Crystal, Symmetry, System, Method, Remark, top zone-centre optical mode [cm^-1]
rhombohedral ScInO3, "R-3, rhombohedral", -, r2SCAN meta-GGA, without LO-TO splitting, 632
rhombohedral Zn2TiSnO6, "R3, rhombohedral", -, DFT (PBEsol), without LO-TO splitting, 655
orthorhombic Cd4STe3, "Amm2, orthorhombic", -, DFT-LDA, without LO-TO splitting, 253
PbSe2, I4/mcm, "+1.5% biaxial strain in the (001) plane, other dimensions held", DFT (PBEsol), without LO-TO splitting, 254
hexagonal MoVSe4, "P-6m2, hexagonal", -, rVV10, without LO-TO splitting, 327
tetragonal CuNb2Sb3, "P-4m2, tetragonal", -, DFT (PBEsol), without LO-TO splitting, 229
trigonal LaScNi2Ga2, "P-3m1, trigonal", -, HSE06 hybrid DFT, without LO-TO splitting, 251
rhombohedral LiInSn2O6, "R3, rhombohedral", -, DFT (PBEsol), without LO-TO splitting, 670
SrCuPF, P4/nmm, on the lattice of SrCuAsF, PET-MAD-S 1.6 (machine-learned potential), without LO-TO splitting, 306
cubic GeC2N4, "Pn-3m, cubic", on the lattice of SiC2N4, r2SCAN meta-GGA, without LO-TO splitting, 2659
triclinic CdAl2SeTe3, "P1, triclinic", +1.5% uniaxial strain along [010], r2SCAN meta-GGA, without LO-TO splitting, 346
tetragonal KGaSe2, "I4/mcm, tetragonal", on the lattice of KGaPo2, PET-MAD-S 1.6 (machine-learned potential), without LO-TO splitting, 236